Simulation summary

Calculations on Al on the Si site at the Si-terminated NiSi2(111)/Si-terminated 3C-SiC(111) coincidence interface (one solute atom per 1.13 nm², with SiC strained 2.9% and 2.9% to fit a 9:13 surface-cell match at 13.9° rotation) with RPBE (remark: the same calculation in r2SCAN missed its lab check; an idealized interface, with no sites tried inside the SiC; the conductor would break within itself first) yield a Rice-Wang change in work of separation per solute atom, solute on the NiSi2 fracture surface (negative if embrittling) of -0.09 eV.
Calculations on the reaction C2H2(g) → C2H2* (addition to dangling bonds; one C atom bonds to each site) at two top atoms that face each other across a trough (bare C and bare C) on otherwise H-passivated C(110) diamond surface (A = 1.07 nm² per surface cell) with RPBE//r²SCAN+rVV10 (remark: not checked against measurements) yield a ΔE_ads before reaction (negative if bound) of 0.04 eV and a reaction energy relative to the separated reactants of -3.72 eV.
Calculations on a random distribution of Ru on the W sublattice of WC (P-6m2, no. 187) (11.8 defects per 100 lattice sites, i.e. 24% of the W sublattice) with GGA-PBEsol yield a DOS at EF of 0.27 states/(eV atom).
Calculations on the ligand transfer F* + AlH(CH3)2 → H* + AlF(CH3)2, which hands H to a top Zr atom (originally bonded to 5 F and 3 O) on fluorinated (-111) surface of monoclinic ZrO2 with 18.0 F atoms per nm² (surface area of 1.33 nm² per cell) with rev-vdW-DF2//r²SCAN+rVV10 (remark: r2SCAN+rVV10 missed its lab check on barriers; a higher saddle may lie on the way; a lower path may exist; the product has a lower form; the saddle may be that of another motion; the starting site has a lower form; the surface is metastable, as it has a lower form) yield an overall activation barrier including product desorption (maximum energy increase from any state to a subsequent one) of 2.04 eV.
With r2SCAN meta-GGA, we obtain for B on Si's site next to interstitial O in 4H-SiC (P63mc) (4H polytype, charge 0, C1 but nearly Cs symmetry, local vibrational mode: the highest of 3, shared by the defect's O and B) a Δω_harm (¹¹B→¹⁰B at defect B) of 31.7 cm^-1, a ν_harm(¹⁸O) − ν_harm(¹⁶O) for isotopic substitution of the defect O of -28.7 cm^-1 and a Δν_harm (¹²C→¹³C, one C at 1.45 Å from defect O) of -1.8 cm^-1.
With LAK on r²SCAN geometries, we obtain for an O atom (bonded to 3 Ga; to 3 Ga and 1 Zn without the defect; 2.86 Å from the defect) at an O vacancy holding one H (charge +1; as H on metal; the missing O was bonded to 3 Ga; nearest metals Ga at 1.8 Å, Ga at 1.8 Å, Ga at 2.0 Å, Zn at 2.9 Å and Ga at 3.0 Å) in amorphous Ga-Zn oxide (Ga:Zn = 5:1) (remark: such values missed their lab check; a learned potential made the glass) a ¹⁷O quadrupole coupling C_Q (eQV_zz/h) of 4.54 MHz.
With r2SCAN meta-GGA, we obtain for Pt in solid solution in ZrSi2 (Cmcm, no. 63) (element-rich limits at μi = μi(pure element) or where a vacancy formation energy reaches zero, other compounds neglected) (remark: this method missed its lab check; this route is in doubt) an equilibrium activation energy for diffusion by the Zr vacancy mechanism, relative to its most stable site (Zr-rich limit) of 10.45 eV and an equilibrium activation energy Q for diffusion via Zr vacancies in the Si-rich limit, measured from its lowest-energy site of 6.49 eV.
Calculations on an O atom (of a hydroxyl; neighbours Ga at 1.89 Å (which has 4 O), Zn at 2.15 Å (4 O), Zn at 2.15 Å (5 O); H at 0.977 Å; 0.98 Å from the defect) at interstitial H (charge +1; as a hydroxyl; nearest metals Ga at 2.3 Å, Zn at 2.6 Å, Zn at 2.6 Å, Ga at 3.1 Å and Zn at 3.1 Å) in amorphous Ga-Zn-O with Ga:Zn = 2:1 (spectrum broadened by 1 eV, photon energies calibrated using the experimental ZnO peak) with LAK with a full core hole on r²SCAN geometries (remark: such values missed their lab check; a learned potential made the glass) yield a photon energy at which the O K-edge absorption cross section first reaches 0.25 Mb of 534.16 eV, an absorption-weighted mean photon energy ⟨E⟩ at the O K edge from 528 to 548 eV of 539.22 eV, a 1st peak energy in O K-XANES (of 2 peaks) of 536.3 eV and a photon energy of O K-edge absorption peak 2 of 2 of 544.1 eV.